HSE06-D3(BJ)//r2SCAN+rVV10 gives the reaction Ga(CH3)3(g) → Ga(CH3)2* + CH3* (dissociative adsorption; Ga(CH3)2 goes to the N atom and CH3 to the Ga atom) at two bonded surface atoms (bare Ga and bare N) on clean GaN(10-10), with one Sc atom in the nearest like top site that isn't bonded to the site (1.32 nm² cell) (remark: r2SCAN+rVV10 missed its lab check on barriers) a transition-state energy relative to the adsorbed state of 0.08 eV, a transition-state energy relative to the separated reactants of -2.12 eV and an activation energy of the reverse reaction of 0.58 eV. DFT (r2SCAN) gives an N dangling bond + H, backed by two Si, near the interface of Si3N4 on polar Al0.25Ga0.75N faces (a-Si3N4/Al0.25Ga0.75N(000-1) N-face, interface 2, 1.8 Å into the a-Si3N4) (remark: one site in one model; a lower structure may be missing; the defect moves or rebonds away from this site; not checked against measurements) an E_B for H relative to H_i 5.7 Å into a-Si3N4 (E_F at Al0.25Ga0.75N CBM, E_B > 0 bound) of 0.08 eV. rev-vdW-DF2 predicts that In_3 cluster supported on a MoSe2 monolayer (lowest-energy structure found, unreacted with the surface) (remark: the same calculation in r2SCAN+rVV10 missed its lab check) has a binding energy per atom relative to isolated adatoms (positive = bound) of 0.31 eV, an adatom detachment energy (one atom, final state an isolated adatom) of 0.63 eV and a per-atom atomisation energy of the adsorbed cluster into gas-phase atoms, leaving the clean slab of 1.48 eV. HSE06 on r2SCAN+rVV10 geometries gives layered hexagonal (held flat) GaN with Cr on 4.17% of the cation sites (stress-free, one quasi-random Ga46Cr2N48 cell) (remark: this method missed its lab check) a calculated VBM–CBM gap (counting any defect levels) of 2.48 eV. optB88-vdW on rev-vdW-DF2 geometries predicts that an ordered monolayer of the thiol C6HF5S (R-SH → RS* + ½ H2, R = pentafluorophenyl) on bare Al(111) (4.15 molecules per nm², 2 per cell) (remark: not checked against measurements; a thicker slab binds a little more weakly) has a SAM formation energy per molecule vs the unfunctionalized surface and gas-phase precursor (negative if exothermic) of -1.54 eV. RPBE//rev-vdW-DF2 predicts that the reaction MoF* → Mo* + F* on Si-terminated Mo3Si(110) precovered with 5.9 F per nm² (1.35 nm² cell) (remark: the layer rearranges into a higher form than its reference, and a lower one may exist; the barrier may be too high, as the path starts above the reactants' lowest state) has a reaction barrier measured from the adsorbed reactant of 1.31 eV. hybrid DFT (HSE06) predicts that a Ga dangling bond (backed by two As and one O) with Ge in place of the Ga near the interface of Al2O3 on cation-terminated In0.5Ga0.5As(001) (0.3 Å into the In0.5Ga0.5As from interface 2, the lower cation-terminated (001) face of In0.5Ga0.5As against Al2O3) (remark: one site in one model; one charge is only metastable; the defect moves or rebonds away from this site; this method missed its lab check) has a thermodynamic charge transition level ε(0/-2) referenced to the In0.5Ga0.5As valence band maximum of 1.46 eV and a thermodynamic charge transition level ε(-1/-2) referenced to the In0.5Ga0.5As valence band maximum of 0.98 eV. harmonic transition-state theory on RPBE//rev-vdW-DF2 predicts that the reaction SiH3CH3* → CH3* + SiH3* on Si-terminated tetragonal WSi2(112) precovered with 8.0 Cl per nm² (1.24 nm² cell) (remark: the layer has a lower arrangement that the search missed; the surface itself rearranges; counts from the reactant's rearranged layer; the top may be too high, as its layer is in a higher form than the reactant's; may include a further rebuilding of the surface; only an estimate, as no saddle converged) has a log10 of the probability of reaction per impinging gas molecule at 300 °C, provided the layer does not block it of -43.6.